Calculated properties

[r2SCAN+rVV10] O5 Sr1 Y2 Zn1 (Pna2₁, orthorhombic): heat of formation = -3.2 eV atom⁻¹